First-principles data

We ran r2SCAN+D3(BJ) on trigonal Se (space group P3_221, no. 154) and found that its frequency of the lowest Γ-point optical mode (negative values denote imaginary frequencies) is 110.3 1/cm.
We ran optB88-vdW on Mo2Nb2Se5Te3 (space group P3m1, no. 156) and found that its magnetic moment is 0.00 μ_B/atom.
When CdMg6Se3Te4 (space group R3m, no. 160) is calculated with PET-OMat-S (machine-learned potential) (remark: without LO-TO splitting), the highest phonon wavenumber at q = 0 (without LO–TO splitting) is 299 1/cm.
When As2In3P (space group P3m1, no. 156) (+3% biaxial (0001) strain at constant perpendicular cell length) is calculated with PBE, the elastic strain energy is 17.56 meV per atom and the mean in-plane stress (negative in compression) is 3.321 GPa.
When IrZn (space group P6_3/mmc, no. 194) is calculated with r2SCAN (remark: doubtful), the electronic DOS in a window of about ±0.2 eV centered on the Fermi energy is 0.586 states/eV per atom and the mean Fermi velocity ⟨vF⟩ is 6.442 10⁵ m/s.
We ran PBE on RuPd2Ni3Si3 (space group Amm2) and found that its electronic DOS in a window of about ±0.2 eV centered on the Fermi energy is 0.463 states/eV per atom.
When a 2D sheet of GeSe2Sn (+1.2% in-plane biaxial strain) is calculated with PBE (remark: doubtful), the electron affinity χ is 3.70 eV.
We ran PBEsol on orthorhombic InS and found that its frequency of the lowest Γ-point optical mode (negative values denote imaginary frequencies) is 39.18 1/cm.